First-principles data

With r2SCAN+rVV10, we obtain for a single Pd adatom at a close-packed step on vicinal Cu(100) an energy at the step's foot relative to the terrace of -0.512 eV.